At the DFT-PBE level, K2Be2AsP in P-6m2 shows a ΔE$_f$ of -0.42 eV per atom. At the SevenNet-l3i5 (machine-learned potential) level, ZrTiO4 in P-4m2 shows a ΔE$_f$ of -3.05 eV per atom. Experimentally, ZrTiO4 (Pbcn) has a formation enthalpy of -2024.1 kJ/mol (298 K). According to PBE+U, Li3BiCo2O6 in C2/m has a ΔE$_f$ of -1.71 eV per atom. According to SCAN, SiGe in P63/mmc (remark: doubtful: it includes the strain energy of another functional's geometry) has a ΔE$_f$ of 0.45 eV per atom. According to DFT-PBE, FeSn$_8$Zn in No. 21 has a ΔE$_f$ of 0.06 eV per atom. According to DFT-r2SCAN, a sheet of BeCSSi has a ΔE$_f$ of 0.11 eV per atom. At the SevenNet-0 (machine-learned potential) level, BaF$_2$S$_2$Zr in No. 99 shows a ΔE$_f$ of -2.41 eV per atom. At the PBEsol+D3 level, Br$_6$CdCs$_2$Pb in No. 225 shows a ΔE$_f$ of -1.55 eV per atom. At the DFT (LDA) level, a sheet of PSe$_3$Ti (remark: doubtful: it includes the strain energy of another functional's geometry) shows a ΔE$_f$ of -0.53 eV per atom. According to RPBE, S$_2$Sn$_3$ in No. 11 (remark: doubtful: it includes the strain energy of another functional's geometry) has a ΔE$_f$ of -0.12 eV per atom. At the PET-OMat-S (machine-learned potential) level, CoFeNb$_2$S$_2$ in No. 6 shows a ΔE$_f$ of -0.38 eV per atom. At the MACE-MPA-0 (machine-learned potential) level, AlMo$_2$TaW$_4$ in No. 123 shows a ΔE$_f$ of 0.04 eV per atom.